DFT results

[r²SCAN-L] orthorhombic PtNiSi2 (platinum nickel silicide) (space group Pmc2_1, no. 26), keeping the CoNiSi2 lattice: calculated VBM–CBM gap = 0.00 eV
[WC] tetragonal intermetallic LaYCdZn (space group P4mm, no. 99): density of states within about 0.2 eV of the Fermi energy = 1.063 states/eV per atom, average electron speed at the Fermi level = 2.333 10⁵ m/s